Computed values

* LaYAl2 (Fm-3m): PET-OMat-S (machine-learned potential) volume per atom 25.4 Å^3/atom
* In2AlPSb2 (F222): DFT (PBEsol) calculated energy band gap 0.00 eV
* FeCo$_6$Pd (Pmm2): MACE-MPA-0 (machine-learned potential) incompressibility 177 GPa
* Ge$_3$SSe$_2$Te$_3$ (P3m1): hybrid DFT (HSE06) DOS near E$_F$ (about ±0.2 eV) 0.373 states/eV per atom